Simulation summary

Task: estimate the DFT-PBEsol result for SrNiCu2 [R3m] (remark: without LO-TO splitting).
Answer: highest Γ-point phonon frequency 262 cm^-1

Q: What does MS0 give for the (11-20) face of HgGeSe [P3m1] (5.9 Å thick layer)?
A: The ionization potential (IP) is 4.37 eV.

Task: estimate the DFT-r2SCAN result for a neutral N interstitial in Ba2Sr2Pd [P4/mmm] (30-atom cell, from the pure elements).
Answer: E_f -1.45 eV

Q: What does DFT-PBEsol give for Ga2SiSe [I-42d]?
A: The conduction-band effective mass is 0.07 m₀.

Task: estimate the PET-MAD-S 1.6 (machine-learned potential) result for MoRu7 [P-6m2] (remark: without LO-TO splitting).
Answer: highest Γ-point phonon frequency 234 cm^-1

Q: What does optB88-vdW give for the (110) face of Zr2Pt2AlBi [I-42d] (4.5 Å thick layer)?
A: The electron work function is 3.68 eV.

Q: What does DFT-r2SCAN give for the (100) face of Mn2FeCo [I-4m2] (3.5 Å thick layer)?
A: The electron work function is 3.64 eV.

Task: estimate the DFT-HSE06 result for the (100) surface of Ba2CrO3F [P4/nmm] (9.8 Å film).
Answer: net magnetic moment μ 0.43 μ_B/atom

Task: estimate the DFT-PBEsol result for a free-standing 2D crystal of Sb6STe8 (remark: doubtful).
Answer: electron affinity 4.46 eV

Q: What does HSE12 give for a Sc dopant on a Cu site (ScCu) in stannite-type copper zinc tin selenide (substitution level 1/10) (remark: doubtful)?
A: The calculated largest energy gap near the Fermi level is 0.793 eV.
As measured, undoped Cu2ZnSnSe4 (I-4) has a band gap of 0.96 eV (300 K, direct, optical absorption).

Task: estimate the DFT-r2SCAN result for Pb3SSeTe [P3m1].
Answer: a 4.405 Å and c-axis lattice parameter 21.55 Å

Q: What does DFT (LDA) give for the (110) face of CsPSSe2 [Immm] (11.4 Å thick layer)?
A: The calculated minimum vertical band gap is 1.458 eV.

Q: What does DFT-r2SCAN give for PtSe [P6_3/mmc]?
A: The a is 3.942 Å, the c-axis lattice parameter is 5.568 Å, the ρ is 12.15 g/cm3, the average distance from each atom to its closest neighbor is 2.668 Å and the average nearest-neighbor distance around Se (CN = 6) is 2.668 Å.

Task: estimate the DFT-HSE06 result for the (001) face of Ca2WO5 [C2] (21.5 Å thick layer).
Answer: surface energy σ 0.64 J m-2

Q: What does DFT-PBEsol give for La5YP2As4 [C2/m]?
A: The DOS near E_F (about ±0.4 eV) is 0.175 states/eV per atom and the ΔH_mix relative to La3PAs2 (Immm) and Y3PAs2 (Immm) is 12.55 meV atom⁻¹.

Q: What does DFT (LDA) give for CaCr2Se4 [P2/m]?
A: The calculated electronic gap between occupied and empty levels is 0.175 eV.

Task: estimate the DFT-r2SCAN result for a neutral H interstitial in Ta8Pt [I4/mmm] (27-atom cell, Ta-rich).
Answer: E_f -0.30 eV

Q: What does DFT-PBEsol give for the (10-10) face of ScHf2Rh4Zn [R-3m] (6.4 Å thick layer)?
A: The calculated band-gap energy is 0.00 eV.

Q: What does DFT-r2SCAN give for Sr2Pt3AgSn4 [P-4m2]?
A: The DOS near E_F (about ±0.4 eV) is 0.431 states/eV per atom.

Task: estimate the r2SCAN+SOC result for the (110) face of Mg3AgCu2 [P4/mmm] (8.8 Å thick layer) (remark: doubtful: it includes the strain energy of another functional's geometry).
Answer: surface energy σ 1.01 J m-2

Q: What does HSEsol give for a Pt dopant on a Co site (PtCo) (site 2 of 6) in Co6Pd [P-3m1] (dopant: Pt, 8.33%)?
A: The DOS near E_F (about ±0.4 eV) is 0.268 states/eV per atom, the DOS spin polarization near E_F is -16.48 %, the total magnetization of the cell is 23.15 μ_B and the largest on-site spin moment is 2.299 μ_B.

Task: estimate the DFT-PBEsol result for Mn4FeAl5 [P4/mmm].
Answer: a 2.783 Å and c-axis lattice parameter 16.05 Å

Task: estimate the r2SCAN+D3(BJ) result for YFeI [C2/m].
Answer: net magnetic moment μ 0.38 μ_B/atom

Q: What does DFT-PBEsol give for BaSr2In3Sn3H3 [R3]?
A: The direction-averaged hole mass m_h (harmonic mean) is 0.086 m₀ and the ΔH_mix relative to BaInSnH (P3m1) and SrInSnH (P3m1) is 0.291 meV atom⁻¹.